{"formula": "K2NaNpO4", "sg": "P2/m", "xc": "r2SCAN shifted to the HSE06 gap", "refractive index in the long-wavelength limit": 1.81, "high-frequency dielectric constant ε∞": 3.29, "n(589 nm)": 1.86, "Δn (long-wavelength limit)": 0.201, "birefringence at 589 nm": 0.270, "Abbe value": 19}
{"formula": "Sr₂SeO₅", "sg": "I4mm, tetragonal", "xc": "r2SCAN shifted to the HSE06 gap", "refractive index in the long-wavelength limit": 1.78, "high-frequency dielectric constant ε∞": 3.16, "n(589 nm)": 1.80, "Δn (long-wavelength limit)": 0.075, "birefringence at 589 nm": 0.084, "Abbe value": 44}
{"formula": "C₁₈H₁₆O₅S", "sg": "P-1, triclinic", "xc": "r2SCAN+rVV10 shifted to the HSE06 gap", "refractive index in the long-wavelength limit": 1.82, "high-frequency dielectric constant ε∞": 3.31, "n(589 nm)": 1.89, "Δn (long-wavelength limit)": 0.408, "birefringence at 589 nm": 0.495, "Abbe value": 15}
{"formula": "Sn₂PuNaTe₄", "sg": "P2/m, monoclinic", "xc": "r2SCAN+rVV10 shifted to the HSE06 gap", "refractive index in the long-wavelength limit": 3.40, "high-frequency dielectric constant ε∞": 11.6, "n(589 nm)": 3.62, "Δn (long-wavelength limit)": 0.156, "birefringence at 589 nm": 0.622, "threshold energy for direct absorption of 1 per micrometer [eV]": 1.20}
{"formula": "AlFe₂O₄", "sg": "P4₁22, tetragonal", "xc": "r2SCAN+U shifted to the HSE06 gap", "refractive index in the long-wavelength limit": 2.04, "high-frequency dielectric constant ε∞": 4.14, "n(589 nm)": 2.12, "Δn (long-wavelength limit)": 0.012, "birefringence at 589 nm": 0.013, "threshold energy for direct absorption of 1 per micrometer [eV]": 3.09}
{"formula": "NH₁₁F₈", "sg": "P2₁/c, monoclinic", "xc": "r2SCAN+rVV10 shifted to the HSE06 gap", "refractive index in the long-wavelength limit": 1.33, "high-frequency dielectric constant ε∞": 1.77, "n(589 nm)": 1.33, "Δn (long-wavelength limit)": 0.015, "birefringence at 589 nm": 0.015, "Abbe value": 130}
{"formula": "VYO₄", "sg": "Cmcm, orthorhombic", "experiment": "VYO4 (tetragonal, I41/amd): refractive index = 2.1 (single crystal, average index), size of the birefringence = 0.23 (single crystal, at 589 nm)", "xc": "r2SCAN shifted to the HSE06 gap", "refractive index in the long-wavelength limit": 1.94, "high-frequency dielectric constant ε∞": 3.75, "n(589 nm)": 1.98, "Δn (long-wavelength limit)": 0.078, "birefringence at 589 nm": 0.079, "Abbe value": 28}
{"formula": "KCs₃I₄", "sg": "Cmmm, orthorhombic", "xc": "r2SCAN shifted to the HSE06 gap + SOC", "refractive index in the long-wavelength limit": 1.71, "high-frequency dielectric constant ε∞": 2.91, "n(589 nm)": 1.74, "Δn (long-wavelength limit)": 0.002, "birefringence at 589 nm": 0.002, "Abbe value": 26}
{"formula": "Sn₂BaO₃", "sg": "Pca2₁, orthorhombic", "xc": "r2SCAN+rVV10 shifted to the HSE06 gap", "refractive index in the long-wavelength limit": 2.48, "high-frequency dielectric constant ε∞": 6.13, "n(589 nm)": 3.07, "Δn (long-wavelength limit)": 0.259, "birefringence at 589 nm": 0.986, "threshold energy for direct absorption of 1 per micrometer [eV]": 1.99}
{"formula": "AcNd₂Na₃Te₆", "sg": "C2/m, monoclinic", "xc": "r2SCAN+rVV10 shifted to the HSE06 gap", "refractive index in the long-wavelength limit": 2.58, "high-frequency dielectric constant ε∞": 6.67, "n(589 nm)": 2.92, "Δn (long-wavelength limit)": 0.136, "birefringence at 589 nm": 0.226, "threshold energy for direct absorption of 1 per micrometer [eV]": 2.73}
{"formula": "Ho₂BaTe₄", "sg": "Pnma, orthorhombic", "xc": "r2SCAN+rVV10 shifted to the HSE06 gap", "refractive index in the long-wavelength limit": 2.76, "high-frequency dielectric constant ε∞": 7.60, "n(589 nm)": 3.18, "Δn (long-wavelength limit)": 0.064, "birefringence at 589 nm": 0.165, "threshold energy for direct absorption of 1 per micrometer [eV]": 2.12}
{"formula": "ZnMg₃O₄", "sg": "Pm-3m, cubic", "xc": "r2SCAN shifted to the HSE06 gap", "refractive index in the long-wavelength limit": 1.79, "high-frequency dielectric constant ε∞": 3.19, "n(589 nm)": 1.81, "Abbe value": 50, "threshold energy for direct absorption of 1 per micrometer [eV]": 5.30, "calculated absorption onset relative to the band gap [eV]": 1.09}